Relaxed structures from a DFT study of an N vacancy near the interface of pseudomorphic Al0.5Ga0.5N on GaN(0001)

They can include metastable forms and reference structures, such as a clean host or a free molecule. Learned potentials proposed many of the starting structures, and made any amorphous part.

A periodic cell (Al40Ga120N159, charge +2, net moment 1 μB), relaxed in HSE06:
319
Lattice="12.7344 0 0 0 11.0283 0 0 0 25.6158" pbc="T T T"
N 0.001 1.841 0.719
N 3.18 1.815 0.665
N 6.368 1.841 0.72
N 9.548 1.838 0.675
N 1.568 4.607 0.665
N 4.792 4.607 0.718
N 7.954 4.596 0.677
N 11.144 4.598 0.72
N 3.184 7.355 0.72
N 6.364 7.351 0.677
N 9.552 7.355 0.72
N 12.731 7.352 0.676
N 1.593 10.112 0.721
N 4.772 10.11 0.676
N 7.961 10.113 0.719
N 11.139 10.11 0.675
Ga 3.178 3.675 0.949
Ga 1.579 0.915 1.325
Ga 4.786 0.909 1.312
Ga 7.968 0.92 1.335
Ga 11.131 0.914 1.321
Ga 6.386 3.671 1.327
Ga 9.545 3.672 1.316
Ga 12.722 3.671 1.325
Ga 7.957 6.434 1.321
Ga 11.142 6.439 1.334
Ga 1.584 6.45 1.312
Ga 4.78 6.454 1.327
Ga 3.187 9.198 1.333
Ga 6.368 9.191 1.316
Ga 9.555 9.194 1.336
Ga 12.723 9.191 1.316
N 1.591 0.931 3.29
N 4.776 0.929 3.282
N 7.957 0.924 3.296
N 11.144 0.922 3.287
N 0.009 3.672 3.29
N 6.364 3.671 3.292
N 9.549 3.67 3.283
N 1.598 6.434 3.282
N 4.769 6.438 3.292
N 7.955 6.432 3.288
N 11.146 6.433 3.296
N 3.185 9.193 3.297
N 6.367 9.195 3.283
N 9.552 9.194 3.295
N 12.73 9.194 3.283
Ga 6.379 1.832 3.944
Ga 9.552 1.834 3.935
Ga 12.721 1.832 3.943
Ga 7.986 4.604 3.937
Ga 11.116 4.602 3.933
Ga 3.182 7.363 3.945
Ga 6.391 7.375 3.937
Ga 9.55 7.359 3.93
Ga 12.712 7.374 3.937
Ga 1.581 10.087 3.935
Ga 4.785 10.088 3.938
Ga 7.965 10.113 3.931
Ga 11.136 10.114 3.934
Ga 3.185 1.659 4.005
Ga 1.434 4.69 4.005
Ga 4.937 4.691 4.003
N 3.184 1.841 5.896
N 6.367 1.84 5.889
N 9.551 1.84 5.887
N 12.733 1.84 5.889
N 1.592 4.598 5.895
N 4.775 4.598 5.895
N 7.957 4.596 5.886
N 11.144 4.595 5.883
N 0.002 7.353 5.885
N 3.183 7.357 5.89
N 6.365 7.353 5.886
N 9.55 7.352 5.884
N 1.591 10.114 5.884
N 4.775 10.115 5.886
N 7.958 10.11 5.885
N 11.143 10.11 5.886
Ga 7.965 0.915 6.536
Ga 11.135 0.916 6.536
Ga 3.184 3.679 6.54
Ga 9.551 3.674 6.536
Ga 7.962 6.436 6.535
Ga 11.139 6.436 6.535
Ga 3.182 9.199 6.54
Ga 6.372 9.194 6.536
Ga 9.55 9.19 6.532
Ga 12.729 9.194 6.536
Ga 1.57 0.912 6.552
Ga 4.796 0.913 6.552
Ga 6.386 3.665 6.552
Ga 12.714 3.665 6.551
Ga 1.592 6.458 6.552
Ga 4.774 6.458 6.553
N 1.591 0.921 8.489
N 4.774 0.922 8.487
N 7.957 0.921 8.484
N 11.142 0.921 8.482
N -0.001 3.678 8.489
N 3.183 3.678 8.475
N 6.365 3.678 8.489
N 9.55 3.678 8.481
N 1.592 6.435 8.487
N 4.773 6.435 8.489
N 7.957 6.435 8.481
N 11.142 6.434 8.483
N 0 9.192 8.482
N 3.182 9.192 8.485
N 6.365 9.192 8.482
N 9.55 9.192 8.482
Ga 3.184 1.84 9.133
Ga 6.369 1.837 9.137
Ga 9.551 1.84 9.128
Ga 12.729 1.837 9.137
Ga 1.591 4.598 9.133
Ga 4.774 4.596 9.136
Ga 7.962 4.6 9.131
Ga 11.138 4.598 9.133
Ga 3.182 7.356 9.138
Ga 6.371 7.356 9.131
Ga 9.549 7.354 9.129
Ga 12.731 7.356 9.131
Ga 1.589 10.108 9.135
Ga 4.776 10.109 9.133
Ga 7.958 10.11 9.13
Ga 11.141 10.111 9.127
N 3.185 1.842 11.077
N 6.364 1.838 11.084
N 9.552 1.841 11.076
N 12.731 1.838 11.084
N 1.594 4.598 11.076
N 4.771 4.595 11.082
N 7.96 4.598 11.077
N 11.139 4.595 11.082
N 0.001 7.355 11.077
N 3.18 7.353 11.084
N 6.368 7.355 11.077
N 9.547 7.352 11.08
N 1.589 10.11 11.083
N 4.776 10.112 11.078
N 7.955 10.109 11.081
N 11.144 10.112 11.075
Ga 1.592 0.922 11.719
Ga 4.772 0.919 11.73
Ga 7.961 0.921 11.717
Ga 11.138 0.918 11.728
Ga 0 3.679 11.718
Ga 3.18 3.676 11.731
Ga 6.368 3.679 11.718
Ga 9.547 3.676 11.728
Ga 1.588 6.434 11.729
Ga 4.777 6.436 11.719
Ga 7.956 6.434 11.728
Ga 11.142 6.436 11.717
Ga 3.184 9.194 11.72
Ga 6.364 9.191 11.728
Ga 9.551 9.193 11.715
Ga 12.73 9.191 11.728
N 1.622 0.939 13.666
N 4.744 0.904 13.69
N 7.988 0.939 13.665
N 11.112 0.903 13.688
N 0.03 3.696 13.666
N 3.152 3.66 13.69
N 6.396 3.696 13.666
N 9.52 3.66 13.688
N 1.561 6.417 13.69
N 7.928 6.417 13.688
N 4.805 6.452 13.666
N 11.172 6.452 13.665
N 3.213 9.21 13.667
N 6.336 9.174 13.689
N 9.58 9.21 13.664
N 12.703 9.174 13.689
Ga 0.001 1.841 14.287
Al 3.181 1.839 14.275
Ga 6.369 1.841 14.287
Al 9.549 1.839 14.272
Al 1.589 4.596 14.275
Ga 4.777 4.598 14.289
Al 7.957 4.596 14.273
Ga 11.144 4.598 14.287
Ga 3.185 7.355 14.288
Al 6.365 7.353 14.273
Ga 9.552 7.356 14.285
Al 12.732 7.353 14.273
Ga 1.593 10.113 14.287
Al 4.773 10.11 14.274
Ga 7.961 10.112 14.286
Al 11.14 10.11 14.272
N 3.15 1.822 16.17
N 9.517 1.821 16.167
N 0.028 1.857 16.244
N 6.394 1.857 16.244
N 1.559 4.578 16.17
N 4.802 4.613 16.245
N 7.925 4.578 16.168
N 11.171 4.613 16.243
N 6.333 7.335 16.168
N 12.702 7.335 16.168
N 3.211 7.37 16.244
N 9.578 7.37 16.241
N 1.619 10.128 16.244
N 4.742 10.093 16.169
N 7.987 10.127 16.241
N 11.109 10.092 16.166
Al 1.596 0.924 16.806
Ga 4.765 0.915 16.809
Al 7.963 0.923 16.803
Ga 11.132 0.915 16.807
Al 0.004 3.681 16.806
Ga 3.173 3.672 16.811
Al 6.371 3.681 16.805
Ga 9.54 3.672 16.807
Ga 1.581 6.429 16.809
Al 4.78 6.438 16.806
Ga 7.949 6.43 16.807
Al 11.146 6.438 16.803
Al 3.188 9.195 16.804
Ga 6.358 9.187 16.807
Al 9.555 9.195 16.803
Ga 12.724 9.187 16.807
N 1.626 0.941 18.704
N 7.992 0.94 18.699
N 0.034 3.698 18.704
N 6.399 3.698 18.704
N 4.809 6.453 18.704
N 11.175 6.455 18.699
N 3.216 9.211 18.7
N 9.584 9.211 18.699
N 4.742 0.903 18.773
N 11.11 0.902 18.768
N 3.151 3.66 18.777
N 9.518 3.659 18.768
N 1.559 6.416 18.773
N 7.927 6.417 18.768
N 6.335 9.174 18.768
N 12.701 9.174 18.768
Ga 0.005 1.843 19.328
Al 3.177 1.836 19.334
Ga 6.376 1.843 19.328
Al 9.544 1.837 19.329
Al 1.585 4.594 19.334
Ga 4.783 4.601 19.333
Al 7.954 4.595 19.329
Ga 11.148 4.603 19.328
Ga 3.191 7.36 19.328
Al 6.363 7.351 19.329
Ga 9.558 7.359 19.329
Al 12.726 7.351 19.329
Ga 1.598 10.114 19.328
Al 4.77 10.106 19.329
Ga 7.967 10.115 19.329
Al 11.135 10.108 19.329
N 3.148 1.821 21.24
N 9.515 1.82 21.227
N 1.557 4.576 21.24
N 7.925 4.578 21.227
N 6.333 7.334 21.227
N 12.696 7.335 21.227
N 4.741 10.089 21.227
N 11.106 10.091 21.227
N 0.027 1.856 21.296
N 6.399 1.856 21.297
N 4.804 4.614 21.311
N 11.17 4.615 21.296
N 3.213 7.373 21.297
N 9.58 7.372 21.297
N 1.62 10.127 21.296
N 7.989 10.128 21.296
Al 1.589 0.919 21.849
Ga 4.772 0.91 21.845
Al 6.379 3.678 21.849
Al 12.73 3.678 21.849
Ga 1.579 6.438 21.845
Al 4.781 6.445 21.849
Al 7.966 0.922 21.854
Ga 11.129 0.913 21.851
Ga 3.173 3.672 21.853
Ga 9.54 3.671 21.851
Ga 7.95 6.43 21.852
Al 11.144 6.438 21.855
Al 3.187 9.197 21.854
Ga 6.36 9.187 21.852
Al 9.555 9.194 21.855
Ga 12.721 9.187 21.851
N 1.618 0.934 23.754
N 4.748 0.895 23.816
N 7.994 0.941 23.757
N 11.106 0.901 23.819
N 0.024 3.695 23.753
N 6.411 3.695 23.755
N 9.516 3.657 23.82
N 1.554 6.425 23.817
N 7.925 6.415 23.821
N 4.812 6.465 23.756
N 11.175 6.455 23.759
N 3.217 9.213 23.759
N 6.335 9.173 23.821
N 9.585 9.212 23.757
N 12.697 9.173 23.82
N 3.149 3.659 23.865
Al 3.18 1.803 24.342
Al 1.557 4.612 24.342
Ga 4.813 4.619 24.328
Ga 6.378 1.837 24.369
Al 9.547 1.837 24.384
Ga 12.731 1.839 24.368
Al 7.963 4.598 24.383
Ga 11.138 4.602 24.371
Ga 3.186 7.362 24.369
Al 6.372 7.358 24.383
Ga 9.555 7.359 24.374
Al 12.723 7.357 24.382
Ga 1.591 10.106 24.371
Al 4.776 10.102 24.382
Ga 7.967 10.114 24.373
Al 11.135 10.11 24.384

A periodic cell (Al40Ga120N159, charge +1), relaxed in HSE06:
319
Lattice="12.7344 0 0 0 11.0283 0 0 0 25.6158" pbc="T T T"
N 0.001 1.84 0.722
N 3.181 1.836 0.687
N 6.369 1.84 0.723
N 9.548 1.837 0.679
N 1.587 4.596 0.688
N 4.776 4.597 0.737
N 7.954 4.594 0.682
N 11.145 4.596 0.725
N -0.001 7.35 0.681
N 6.362 7.35 0.681
N 3.185 7.356 0.724
N 9.552 7.352 0.724
N 1.594 10.114 0.725
N 4.772 10.112 0.68
N 7.96 10.11 0.724
N 11.14 10.107 0.679
Ga 3.177 3.674 1.213
Ga 1.585 0.919 1.34
Ga 4.78 0.914 1.327
Ga 7.966 0.919 1.342
Ga 11.134 0.913 1.328
Ga 6.38 3.673 1.341
Ga 9.545 3.672 1.328
Ga 12.729 3.672 1.34
Ga 1.587 6.442 1.327
Ga 4.778 6.447 1.341
Ga 7.954 6.432 1.329
Ga 11.145 6.437 1.342
Ga 3.188 9.197 1.341
Ga 6.363 9.189 1.328
Ga 9.555 9.192 1.343
Ga 12.727 9.189 1.328
N 1.603 0.942 3.298
N 4.764 0.941 3.29
N 7.957 0.92 3.299
N 11.143 0.918 3.291
N 0.023 3.675 3.298
N 6.348 3.675 3.299
N 9.549 3.675 3.292
N 1.604 6.415 3.29
N 4.763 6.419 3.299
N 7.953 6.432 3.292
N 11.148 6.434 3.299
N 0.006 9.189 3.292
N 3.185 9.194 3.299
N 6.356 9.191 3.292
N 9.552 9.191 3.299
Ga 3.184 1.84 3.943
Ga 6.371 1.835 3.936
Ga 9.552 1.836 3.934
Ga 12.728 1.835 3.935
Ga 1.589 4.598 3.943
Ga 4.784 4.601 3.944
Ga 7.961 4.601 3.936
Ga 11.14 4.599 3.932
Ga -0.001 7.352 3.936
Ga 3.182 7.358 3.936
Ga 6.37 7.354 3.936
Ga 9.55 7.353 3.93
Ga 1.594 10.11 3.933
Ga 4.772 10.112 3.937
Ga 7.958 10.107 3.93
Ga 11.143 10.108 3.934
N 6.367 1.838 5.887
N 9.551 1.838 5.888
N 12.733 1.838 5.886
N 3.183 1.851 5.881
N 1.601 4.591 5.881
N 4.766 4.591 5.881
N 7.956 4.595 5.887
N 11.145 4.595 5.885
N 0.003 7.351 5.887
N 3.183 7.356 5.887
N 6.364 7.351 5.887
N 9.55 7.351 5.886
N 1.593 10.114 5.886
N 4.773 10.115 5.888
N 7.957 10.108 5.886
N 11.143 10.108 5.888
Ga 1.585 0.92 6.529
Ga 4.781 0.92 6.529
Ga 7.961 0.916 6.528
Ga 11.139 0.917 6.528
Ga 3.183 3.678 6.545
Ga 6.371 3.672 6.53
Ga 9.551 3.675 6.527
Ga 12.729 3.672 6.528
Ga 1.593 6.44 6.529
Ga 4.772 6.441 6.53
Ga 7.959 6.435 6.528
Ga 11.141 6.434 6.528
Ga -0.001 9.192 6.527
Ga 3.182 9.195 6.53
Ga 6.367 9.192 6.527
Ga 9.55 9.189 6.527
N 1.593 0.921 8.48
N 4.772 0.921 8.478
N 7.957 0.919 8.483
N 11.143 0.92 8.48
N 0.001 3.677 8.48
N 3.183 3.677 8.485
N 6.364 3.677 8.481
N 9.55 3.677 8.479
N 1.592 6.431 8.478
N 4.773 6.431 8.481
N 7.958 6.434 8.48
N 11.142 6.433 8.482
N 0 9.191 8.479
N 3.182 9.191 8.483
N 6.365 9.191 8.479
N 9.549 9.191 8.482
Ga 3.184 1.838 9.125
Ga 6.366 1.838 9.123
Ga 9.551 1.839 9.12
Ga 12.732 1.838 9.123
Ga 1.59 4.597 9.125
Ga 4.775 4.596 9.127
Ga 7.96 4.597 9.119
Ga 11.14 4.596 9.122
Ga 0 7.354 9.119
Ga 3.181 7.352 9.123
Ga 6.368 7.354 9.12
Ga 9.549 7.352 9.122
Ga 1.589 10.109 9.123
Ga 4.776 10.11 9.12
Ga 7.957 10.108 9.122
Ga 11.143 10.11 9.119
N 3.185 1.84 11.075
N 6.363 1.837 11.078
N 9.552 1.84 11.072
N 12.731 1.837 11.078
N 1.593 4.597 11.075
N 4.772 4.594 11.08
N 7.96 4.596 11.072
N 11.14 4.594 11.077
N 0.002 7.354 11.072
N 3.18 7.351 11.078
N 6.368 7.354 11.072
N 9.547 7.351 11.078
N 1.588 10.109 11.078
N 4.776 10.112 11.072
N 7.955 10.108 11.078
N 11.144 10.111 11.072
Ga 1.592 0.92 11.711
Ga 4.772 0.918 11.722
Ga 7.96 0.92 11.709
Ga 11.139 0.918 11.719
Ga 0 3.677 11.71
Ga 3.18 3.675 11.723
Ga 6.369 3.677 11.71
Ga 9.547 3.675 11.72
Ga 1.588 6.433 11.721
Ga 4.776 6.435 11.71
Ga 7.955 6.432 11.72
Ga 11.143 6.435 11.708
Ga 3.184 9.192 11.709
Ga 6.364 9.189 11.72
Ga 9.551 9.191 11.708
Ga 12.731 9.189 11.72
N 1.621 0.937 13.662
N 4.744 0.902 13.686
N 7.988 0.937 13.661
N 11.111 0.902 13.684
N 0.03 3.694 13.662
N 3.152 3.659 13.686
N 6.397 3.694 13.662
N 9.52 3.659 13.684
N 1.561 6.416 13.686
N 7.928 6.416 13.684
N 4.805 6.451 13.662
N 11.172 6.451 13.661
N 3.213 9.208 13.661
N 6.336 9.173 13.685
N 9.58 9.208 13.661
N 12.703 9.173 13.685
Ga 0.001 1.84 14.282
Al 3.181 1.838 14.269
Ga 6.369 1.84 14.282
Al 9.549 1.838 14.267
Al 1.589 4.595 14.269
Ga 4.777 4.597 14.283
Al 7.957 4.595 14.268
Ga 11.144 4.597 14.281
Ga 3.185 7.354 14.282
Al 6.365 7.352 14.268
Ga 9.552 7.354 14.281
Al 12.732 7.352 14.268
Ga 1.593 10.111 14.282
Al 4.773 10.109 14.268
Ga 7.96 10.111 14.281
Al 11.14 10.109 14.267
N 3.15 1.82 16.166
N 9.518 1.82 16.164
N 0.028 1.855 16.24
N 6.395 1.855 16.24
N 1.559 4.577 16.165
N 4.803 4.612 16.241
N 7.926 4.577 16.164
N 11.17 4.612 16.239
N 6.334 7.334 16.164
N 12.701 7.334 16.164
N 3.211 7.369 16.24
N 9.579 7.369 16.239
N 1.62 10.127 16.24
N 4.742 10.091 16.165
N 7.987 10.126 16.239
N 11.109 10.091 16.164
Al 1.596 0.923 16.803
Ga 4.765 0.914 16.807
Al 7.963 0.922 16.802
Ga 11.132 0.914 16.806
Al 0.004 3.68 16.803
Ga 3.174 3.671 16.808
Al 6.372 3.68 16.803
Ga 9.541 3.671 16.806
Ga 1.582 6.428 16.807
Al 4.78 6.437 16.803
Ga 7.949 6.428 16.806
Al 11.147 6.437 16.802
Al 3.188 9.194 16.803
Ga 6.357 9.185 16.806
Al 9.555 9.194 16.802
Ga 12.724 9.185 16.806
N 1.625 0.939 18.7
N 7.992 0.939 18.698
N 0.033 3.696 18.7
N 6.4 3.696 18.7
N 4.808 6.453 18.7
N 11.175 6.453 18.698
N 3.217 9.21 18.699
N 9.584 9.21 18.698
N 4.743 0.901 18.769
N 11.11 0.901 18.767
N 3.151 3.658 18.77
N 9.518 3.658 18.767
N 1.559 6.415 18.769
N 7.926 6.415 18.767
N 6.335 9.172 18.767
N 12.702 9.172 18.767
Ga 0.007 1.843 19.332
Al 3.177 1.835 19.334
Ga 6.375 1.843 19.332
Al 9.544 1.835 19.332
Al 1.585 4.592 19.334
Ga 4.783 4.6 19.334
Al 7.953 4.593 19.332
Ga 11.149 4.601 19.332
Al 6.361 7.35 19.332
Al 12.727 7.35 19.332
Ga 3.191 7.358 19.333
Ga 9.558 7.357 19.332
Ga 1.599 10.114 19.332
Al 4.769 10.106 19.332
Ga 7.966 10.114 19.332
Al 11.136 10.106 19.332
N 3.148 1.819 21.232
N 9.515 1.819 21.228
N 1.556 4.575 21.233
N 7.923 4.575 21.229
N 6.332 7.332 21.229
N 12.698 7.332 21.229
N 4.74 10.089 21.229
N 11.107 10.089 21.227
N 0.029 1.856 21.298
N 6.397 1.856 21.299
N 4.804 4.613 21.302
N 11.172 4.613 21.298
N 3.213 7.371 21.299
N 9.58 7.37 21.297
N 1.621 10.127 21.298
N 7.989 10.127 21.297
Al 1.594 0.921 21.86
Ga 4.767 0.913 21.857
Al 7.964 0.922 21.861
Ga 11.131 0.913 21.858
Al 0.002 3.679 21.86
Ga 3.173 3.671 21.858
Al 6.373 3.679 21.86
Ga 9.54 3.671 21.859
Ga 1.58 6.43 21.858
Al 4.78 6.439 21.86
Ga 7.949 6.428 21.86
Al 11.146 6.437 21.862
Al 3.188 9.195 21.861
Ga 6.358 9.185 21.859
Al 9.555 9.193 21.861
Ga 12.723 9.185 21.859
N 1.625 0.939 23.762
N 4.741 0.9 23.825
N 7.993 0.94 23.76
N 11.108 0.899 23.822
N 0.033 3.697 23.762
N 3.149 3.657 23.835
N 6.402 3.697 23.764
N 9.516 3.657 23.823
N 1.557 6.415 23.825
N 7.924 6.414 23.824
N 4.81 6.454 23.764
N 11.177 6.454 23.761
N 3.218 9.212 23.762
N 6.332 9.171 23.823
N 9.585 9.211 23.76
N 12.7 9.171 23.823
Ga 0.001 1.84 24.38
Al 3.179 1.829 24.377
Ga 6.375 1.839 24.381
Al 9.547 1.836 24.392
Al 1.581 4.597 24.378
Ga 4.787 4.603 24.367
Al 7.957 4.595 24.392
Ga 11.144 4.6 24.382
Ga 3.187 7.358 24.381
Al 6.366 7.352 24.392
Ga 9.555 7.356 24.383
Al 12.728 7.352 24.392
Ga 1.595 10.111 24.381
Al 4.772 10.106 24.391
Ga 7.965 10.112 24.383
Al 11.137 10.107 24.392

A periodic cell (Al40Ga120N159, net moment 1 μB), relaxed in HSE06:
319
Lattice="12.7344 0 0 0 11.0283 0 0 0 25.6158" pbc="T T T"
N 1.515 4.639 0.618
N 0 1.845 0.723
N 6.366 1.84 0.727
N 9.542 1.84 0.682
N 3.176 1.88 0.707
N 7.934 4.596 0.682
N 11.116 4.607 0.717
N 6.342 7.343 0.693
N 3.179 7.36 0.726
N 9.537 7.358 0.725
N 12.713 7.377 0.674
N 1.594 10.133 0.736
N 4.766 10.119 0.685
N 7.95 10.108 0.729
N 11.132 10.117 0.681
N 4.732 4.581 0.757
Ga 4.766 0.929 1.339
Ga 7.96 0.92 1.35
Ga 11.135 0.924 1.334
Ga 9.527 3.677 1.333
Ga 12.709 3.688 1.326
Ga 7.941 6.43 1.337
Ga 11.136 6.446 1.341
Ga 1.566 6.455 1.313
Ga 6.351 9.184 1.339
Ga 9.55 9.196 1.348
Ga 12.726 9.208 1.336
Ga 1.604 0.948 1.367
Ga 3.07 3.732 1.361
Ga 6.352 3.676 1.353
Ga 4.759 6.42 1.369
Ga 3.185 9.2 1.351
N 4.806 0.899 3.294
N 7.98 0.903 3.305
N 11.163 0.92 3.295
N 1.666 0.983 3.325
N 6.397 3.656 3.303
N 9.557 3.672 3.294
N 12.727 3.676 3.281
N 4.753 6.344 3.328
N 1.587 6.446 3.273
N 7.958 6.424 3.298
N 11.148 6.442 3.297
N 0.019 9.212 3.297
N 3.196 9.181 3.306
N 6.363 9.157 3.3
N 9.562 9.189 3.304
Ga 1.637 4.572 3.804
Ga 0.026 1.844 3.927
Ga 6.391 1.822 3.937
Ga 9.568 1.834 3.933
Ga 7.971 4.591 3.939
Ga 11.147 4.602 3.926
Ga 3.187 7.333 3.93
Ga 6.353 7.31 3.939
Ga 0.004 7.364 3.929
Ga 9.55 7.35 3.93
Ga 1.621 10.137 3.933
Ga 4.785 10.095 3.939
Ga 7.96 10.091 3.931
Ga 11.153 10.113 3.935
Ga 3.296 1.924 3.981
Ga 4.756 4.457 3.982
N 1.632 4.574 5.811
N 0.013 1.832 5.886
N 3.2 1.823 5.935
N 6.383 1.829 5.897
N 9.564 1.833 5.891
N 4.798 4.591 5.936
N 7.974 4.588 5.896
N 11.159 4.592 5.884
N 0.012 7.345 5.885
N 3.195 7.348 5.888
N 6.375 7.343 5.895
N 9.558 7.346 5.89
N 1.603 10.107 5.89
N 4.787 10.102 5.897
N 7.968 10.1 5.891
N 11.153 10.104 5.892
Ga 1.6 0.911 6.53
Ga 4.797 0.907 6.541
Ga 7.974 0.91 6.527
Ga 11.156 0.916 6.523
Ga 0.029 3.675 6.493
Ga 3.2 3.668 6.534
Ga 6.39 3.663 6.542
Ga 9.569 3.671 6.524
Ga 1.607 6.412 6.494
Ga 4.784 6.431 6.533
Ga 7.968 6.426 6.528
Ga 11.152 6.429 6.52
Ga 0.013 9.184 6.52
Ga 3.191 9.184 6.525
Ga 6.378 9.181 6.526
Ga 9.561 9.184 6.524
N 1.598 0.913 8.49
N 4.788 0.912 8.495
N 7.97 0.913 8.487
N 11.153 0.915 8.48
N 0.016 3.675 8.463
N 3.19 3.673 8.489
N 6.38 3.668 8.498
N 9.563 3.671 8.481
N 1.6 6.421 8.461
N 4.783 6.431 8.492
N 7.967 6.428 8.485
N 11.15 6.429 8.48
N 0.009 9.184 8.478
N 3.19 9.184 8.485
N 6.376 9.184 8.484
N 9.559 9.185 8.485
Ga 0.008 1.838 9.112
Ga 3.193 1.833 9.116
Ga 6.379 1.83 9.127
Ga 9.562 1.834 9.116
Ga 1.601 4.592 9.116
Ga 4.784 4.59 9.119
Ga 7.973 4.591 9.12
Ga 11.156 4.589 9.109
Ga 0.012 7.345 9.105
Ga 3.186 7.344 9.114
Ga 6.377 7.348 9.12
Ga 9.559 7.347 9.117
Ga 1.597 10.103 9.119
Ga 4.784 10.101 9.12
Ga 7.967 10.103 9.12
Ga 11.153 10.105 9.113
N 0.002 1.837 11.075
N 3.191 1.836 11.074
N 6.371 1.832 11.085
N 9.559 1.836 11.073
N 1.598 4.594 11.072
N 4.779 4.59 11.08
N 7.968 4.594 11.076
N 11.148 4.59 11.072
N 0.009 7.35 11.066
N 3.183 7.347 11.076
N 9.554 7.348 11.078
N 6.375 7.35 11.076
N 1.594 10.104 11.079
N 4.782 10.105 11.077
N 7.962 10.104 11.08
N 11.15 10.108 11.071
Ga 1.597 0.918 11.703
Ga 4.777 0.914 11.718
Ga 7.967 0.917 11.708
Ga 11.146 0.915 11.714
Ga 0.006 3.675 11.705
Ga 3.186 3.672 11.715
Ga 6.375 3.675 11.707
Ga 9.556 3.672 11.715
Ga 1.593 6.429 11.716
Ga 4.78 6.432 11.704
Ga 7.963 6.429 11.717
Ga 11.151 6.431 11.701
Ga 0.002 9.184 11.713
Ga 3.189 9.187 11.705
Ga 6.37 9.186 11.719
Ga 9.558 9.188 11.704
N 1.623 0.936 13.659
N 4.746 0.901 13.685
N 7.992 0.936 13.662
N 11.114 0.901 13.682
N 0.032 3.693 13.659
N 3.154 3.658 13.684
N 6.399 3.693 13.661
N 9.523 3.658 13.683
N 1.563 6.415 13.683
N 7.93 6.415 13.685
N 11.175 6.45 13.657
N 4.807 6.451 13.66
N 3.215 9.207 13.66
N 6.339 9.172 13.686
N 9.583 9.207 13.659
N 12.705 9.171 13.682
Ga 0.004 1.839 14.277
Al 3.183 1.837 14.265
Ga 6.371 1.839 14.279
Al 9.551 1.837 14.265
Al 1.592 4.594 14.265
Ga 4.779 4.596 14.278
Al 7.959 4.594 14.265
Ga 11.146 4.596 14.278
Al 0 7.351 14.264
Ga 3.187 7.353 14.278
Al 6.367 7.351 14.265
Ga 9.555 7.353 14.277
Ga 1.595 10.11 14.277
Al 4.775 10.108 14.266
Ga 7.963 10.11 14.28
Al 11.143 10.108 14.264
N 3.15 1.821 16.161
N 9.516 1.821 16.162
N 0.027 1.856 16.236
N 6.394 1.856 16.237
N 1.557 4.578 16.161
N 4.802 4.613 16.237
N 7.925 4.578 16.162
N 11.169 4.614 16.236
N 6.333 7.335 16.162
N 12.7 7.335 16.161
N 3.21 7.371 16.237
N 9.577 7.371 16.236
N 1.619 10.127 16.235
N 4.741 10.092 16.162
N 7.986 10.127 16.238
N 11.108 10.092 16.16
Al 1.595 0.924 16.799
Ga 4.764 0.915 16.806
Al 7.962 0.924 16.802
Ga 11.131 0.915 16.804
Al 0.003 3.681 16.8
Ga 3.172 3.672 16.805
Al 6.37 3.681 16.801
Ga 9.539 3.672 16.805
Ga 1.58 6.43 16.804
Al 4.778 6.438 16.801
Ga 7.947 6.429 16.805
Al 11.145 6.439 16.799
Al 3.187 9.196 16.801
Ga 6.356 9.186 16.806
Al 9.554 9.195 16.801
Ga 12.723 9.188 16.804
N 1.621 0.942 18.694
N 7.987 0.942 18.697
N 0.028 3.699 18.695
N 6.395 3.699 18.696
N 4.804 6.456 18.695
N 11.17 6.457 18.694
N 3.213 9.215 18.696
N 9.579 9.213 18.695
N 4.739 0.904 18.765
N 11.105 0.904 18.764
N 3.146 3.662 18.764
N 9.512 3.661 18.764
N 1.555 6.42 18.764
N 7.921 6.418 18.765
N 6.33 9.175 18.766
N 12.698 9.178 18.763
Ga 0.003 1.845 19.331
Al 3.172 1.838 19.333
Ga 6.369 1.847 19.337
Al 9.539 1.838 19.333
Al 1.58 4.596 19.331
Ga 4.778 4.604 19.334
Al 7.946 4.595 19.335
Ga 11.143 4.604 19.33
Ga 3.188 7.362 19.333
Al 6.355 7.352 19.335
Ga 9.552 7.361 19.334
Al 12.722 7.355 19.33
Ga 1.595 10.119 19.334
Al 4.764 10.111 19.336
Ga 7.961 10.117 19.335
Al 11.131 10.11 19.333
N 3.141 1.824 21.225
N 9.507 1.822 21.226
N 1.546 4.582 21.224
N 7.911 4.58 21.228
N 6.322 7.336 21.229
N 12.688 7.342 21.222
N 4.733 10.096 21.23
N 11.099 10.095 21.226
N 0.023 1.858 21.292
N 6.388 1.861 21.3
N 4.796 4.618 21.295
N 11.16 4.62 21.29
N 3.209 7.378 21.294
N 9.57 7.375 21.295
N 1.616 10.134 21.296
N 7.98 10.131 21.297
Al 1.591 0.929 21.867
Ga 4.755 0.92 21.87
Al 7.955 0.927 21.867
Ga 11.124 0.919 21.863
Ga 3.164 3.676 21.859
Al 6.359 3.685 21.87
Ga 9.529 3.675 21.862
Al 12.724 3.683 21.853
Ga 1.572 6.441 21.852
Al 4.771 6.439 21.869
Ga 7.939 6.433 21.866
Al 11.138 6.443 21.861
Al 3.181 9.201 21.867
Ga 6.348 9.188 21.868
Al 9.547 9.199 21.866
Ga 12.717 9.194 21.863
N 0.011 3.699 23.743
N 4.727 0.911 23.832
N 7.984 0.943 23.762
N 11.099 0.907 23.822
N 1.623 0.952 23.765
N 3.129 3.668 23.817
N 6.381 3.704 23.769
N 9.499 3.662 23.821
N 1.545 6.435 23.806
N 7.911 6.419 23.826
N 4.797 6.452 23.767
N 11.166 6.463 23.756
N 3.21 9.22 23.764
N 6.321 9.173 23.828
N 9.576 9.217 23.761
N 12.693 9.186 23.822
Ga 6.364 1.846 24.393
Al 9.537 1.842 24.398
Ga 12.731 1.848 24.386
Al 3.169 1.857 24.41
Al 1.558 4.612 24.357
Ga 4.754 4.598 24.404
Al 7.938 4.598 24.4
Ga 11.13 4.606 24.381
Ga 3.179 7.363 24.388
Al 6.348 7.351 24.407
Ga 9.544 7.361 24.389
Al 12.718 7.365 24.391
Ga 1.591 10.126 24.396
Al 4.762 10.116 24.402
Ga 7.954 10.115 24.392
Al 11.129 10.116 24.398
